Calculated properties

When the (010) surface plane of Ti$_{2}$CSi [Pmc2$_{1}$] (9.4 Å film) is calculated with PET-OMat-S (machine-learned potential), the surface energy is 1.94 J/m2.